* (0001) trigonal Te surface (space group P3₁21), 6.0 Å slab: HSE06+D3(BJ) theoretical minimum direct energy gap 1.208 eV [experiment: bulk Te (P3121): band gap = 0.33 eV (0 K)]
* SrZrBi2 (space group R-3m), (11-20) surface, 6.5 Å film: PBEsol density of states within about 0.2 eV of the Fermi energy 0.911 states/eV per atom
* TiSn₃O₈ (space group Cmmm), neutral H at an interstitial site (Hᵢ), 24 atoms/cell: PBEsol maximum change in position of a host atom 0.334 angstrom
* WMoGeSi3 (space group Amm2), (010) surface, 6.8 Å film: WC workfunction 4.38 eV
* (110) NaAgO surface (space group F-43m), 8.1 Å slab: RPBE VBM depth below vacuum 3.31 eV
* khatyrkite (Al₂Cu): PBE density of states within about 0.2 eV of the Fermi energy 0.341 states/eV per atom
* MgHg₂, film with its surfaces parallel to the (001) planes, slab thickness of about 14 Å, indexed in the ordered cell, Hg atoms nearest the surface replaced with Ag: PBEsol mean nearest-neighbour (NN) spacing 2.845 angstrom, thickness excluding van der Waals radii 11.23 angstrom, substituent–host nearest-neighbor distance in the film 2.755 angstrom
* (100) orthorhombic NiGe surface (space group Pnma), 5.3 Å slab: PBE surface energy γ 1.69 J/m²